Formula & Symmetry & Functional & Result \\
\hline
Pr$_{3}$Ni$_{4}$Ge$_{4}$ & Immm & phonons alone in r²SCAN, at 300 K & electronic mean free path ℓ at room temperature from r²SCAN, with any spin–orbit coupling correction included 3.3 nm; ρ$_{ph}$(300 K) from r2SCAN with any SOC correction 54.78 μΩ-cm \\
Ag$_{2}$MgGeTe$_{4}$ & I$\bar{4}$ & strained cells' stresses (r²SCAN+rVV10) & longitudinal modulus M passed to AMSET 62 GPa \\
Na2MgGeO4 & Pc & G0W0@r²SCAN, with spin-orbit coupling where it matters, averaged at 300 K, over all directions & G₀W₀ mean hole effective mass m$_{h}$* 6.35 m0 \\
BaSr$_{2}$MgSi$_{2}$O$_{8}$ & P$\bar{3}$m1 & evGW0 & calculated energy gap 8.2 eV \\